{"compound": "Al3NPAs", "space_group": "No. 156", "system": "under an applied pressure of 8 GPa", "method": "r²SCAN", "change in volume [%]": -6.758}
{"compound": "ZnSiAs2", "space_group": "No. 160", "system": "under an applied pressure of 6 GPa", "method": "r²SCAN", "change in volume [%]": -6.987}